| Formula | Symmetry | Case | Functional | Remark | Result |
|---|---|---|---|---|---|
| Ir₃MoO₈ | R-3 | F atom occupying an O lattice site (F_O) (next to 3 Ir), on 1 of 16 sublattice sites | GGA-PBEsol | - | ΔE_sub 0.58 eV |
| (10-11)-oriented Cu₂Ag₃ surface | R-3m | 12.0 Å thick film | DFT-LDA | - | calculated energy band gap 0.00 eV |
| ZnBeSe₂ | P-4m2 | neutral antisite Be on the Zn sublattice (Be_Zn), 32-atom simulation cell, with respect to the elemental phases | BLYP | doubtful: it includes the strain energy of another functional's geometry | formation energy -0.60 eV |
| (10-10)-oriented CrLiRb₂Br₆ surface | P-3m1 | 18.9 Å thick film | MS1 | - | total magnetic moment per atom 0.30 Bohr magnetons per atom |
| (010)-oriented HgCd₂Te₃ surface | Pmn2₁ | 13.8 Å thick film | DFT-LDA | doubtful: it includes the strain energy of another functional's geometry | surface energy per unit area 0.24 J/m2 |
| NiAs-type aluminum arsenide | P6₃/mmc | S atom occupying an As lattice site (S_As), doped with 16.7% sulfur | HSE06 hybrid DFT | - | density of electronic states g(E) within roughly 0.4 eV on either side of the Fermi level 0.137 states/eV per atom |
| Hf2ZrC2N | P3m1 | (11-20) surface, 8.1 Å film | r²SCAN+SOC | - | E_vac − EF 3.25 eV |
| Pd₂ZrMg | P4/mmm | neutral Pd vacancy (V_Pd), 32-atom simulation cell | r2SCAN meta-GGA | - | density of electronic states g(E) within roughly 0.4 eV on either side of the Fermi level 0.691 states/eV per atom |